{"compound": "beta-Si3N4", "space_group": "P63/m", "system": "Pt on Si's site, charge -4, Pt relaxed off the site, no free-carrier scattering, 1e20 defects/cm³, averaged over directions", "method": "PBEsol (partly with r2SCAN force constants) + T-matrix and Boltzmann transport", "remark": "the same calculation in r2SCAN missed its lab check on dopants that give free carriers; the defect's scattering is probably a little low; this method makes the pure crystal's conductivity far too high", "defect contribution to the thermal resistivity at 300 K [m K/kW]": 21}